First-principles data

Ta-substituted ZnO (P63mc, Zn-site dopant fraction 2.78%, dopant concentration 1.2×10²¹ cm⁻³), neutral dopants in a periodic supercell, lattice constants fixed at the undoped r2SCAN values, 3m site symmetry, without SOC; DFT (r2SCAN) (remark: not checked against measurements; its carriers are neither clearly free nor bound); center of gravity of the tantalum d level in the conduction band referenced to the valence band maximum: 4.00 eV; Ta d-band minimum in the conduction band (relative to EV): 3.69 eV; high-energy edge of the tantalum d level in the conduction band, measured from the top of the valence band: 4.59 eV; electron occupancy of the resonant Ta d level in the CB: 0.0 %; Ta-projected weight of the Ta d resonance in the conduction band: 44 %
heavily Ta-doped ZnO (P6₃mc) at a doping level of 8.8×10²⁰ cm⁻³ (2.08% of Zn replaced), neutral dopants in a periodic supercell, lattice constants fixed at the undoped r2SCAN values, 3m site symmetry, without SOC; LAK on r2SCAN geometries (remark: not checked against measurements); center of gravity of the tantalum d level in the conduction band referenced to the valence band maximum: 4.14 eV; Ta d-band minimum in the conduction band (relative to EV): 3.77 eV; high-energy edge of the tantalum d level in the conduction band, measured from the top of the valence band: 4.56 eV; electron occupancy of the resonant Ta d level in the CB: 0.0 %; Ta-projected weight of the Ta d resonance in the conduction band: 46 %